Simulation summary

Calculations on rhombohedral Sr3GeN3 [R-3] with r2SCAN yield a magnetization M of 0.0 μB/atom. Calculations on orthorhombic Zn3PdSr4 [Pmm2] with r2SCAN yield a magnetization M of 0.0 μB/atom. Calculations on tetragonal MoSrO4 with r2SCAN yield a magnetization M of 0.0 μB/atom. Calculations on Ti3AuN [Pm-3m] with revTPSS (remark: the magnetic order is undecided) yield a magnetization M of 0.1 μB/atom. With r2SCAN+rVV10, we obtain for rhombohedral HgSnB2O6 [R-3] a magnetization M of 0.0 μB/atom. With HSE06, we obtain for orthorhombic perovskite NbKO3 a magnetization M of 0.0 μB/atom. With r2SCAN, we obtain for orthorhombic NiYSi2 [Cmcm] a magnetization M of 0.0 μB/atom. With HSE06+D3, we obtain for wurtz-stannite SnCdLi2S4 a magnetization M of 0.0 μB/atom.